We ran RPBE//rev-vdW-DF2 on the surface step CCC(CH3)CO* + O* → CCC(CH2)CO* + OH* on the (10-15) face of ruthenium (remark: not checked against measurements) and found that its reaction energy with each species adsorbed separately is 0.56 eV.